formula; system; method; remark; product-state bond length of the newly formed N–Ga bond [Å]; product-state bond length of the newly formed H–N bond [Å]
clean Al0.25Ga0.75N(10-10) surface; "reaction NH3(g) → NH2* + H* (dissociative adsorption; NH2 goes to the Ga atom and H to the N atom) at two bonded surface atoms (bare Ga and bare N), 1.29 nm² surface cell"; r2SCAN+rVV10; one random arrangement of the alloy; 1.85; 1.02